With DFT (r2SCAN), we obtain for Hf4C2Te in R-3m, no. 166 a Drude plasma energy ħΩ_p of 3.11 eV, a Fermi velocity vF (rms) of 3.62 ×10⁵ m/s, a ρλ of 20.5 ×10⁻¹⁶ Ω m², a min. plasma freq. of 1.98 eV, a Drude plasma energy (maximum over directions) of 3.54 eV and an electrical resistivity times electron mean free path (ρ·λ) for transport along the best axis of 17.1 ×10⁻¹⁶ Ω m².

Calculations on Mg6ZrO8 in Fm-3m with DFT (r2SCAN) yield a mean atoms-in-molecules (AIM) basin volume for Mg of 4.7 Å³, a mean atoms-in-molecules (AIM) basin volume for Zr of 9.2 Å³ and a mean atoms-in-molecules (AIM) basin volume for O of 15.1 Å³.

Calculations on Ni4Cu2Si7 in C2/m, no. 12 with DFT (r2SCAN) yield an unscreened Drude plasma energy of 4.20 eV, a lowest bare plasma energy over all polarisations of 2.46 eV, an energy of the lowest-lying plasmon of 19.18 eV, a solar-weighted absorptance of an optically thick sample of 44 %, a visible transmittance T_vis at a film thickness of 10 nm of 24 % and a hyperbolic bandwidth of 0.00 eV.

With r2SCAN+rVV10, we obtain for CsPrCdTe3 in Cmcm, no. 63 (remark: 4f levels left out) a distance to the convex hull of 0.0 meV per atom, a ρ_calc of 5.50 g/cc and a formation enthalpy with spin-orbit coupling of -1.307 eV per atom. In the lab, CsPrCdTe3 (Cmcm) shows a density of 5.515 g/cm³ (orthorhombic, calculated from X-ray cell).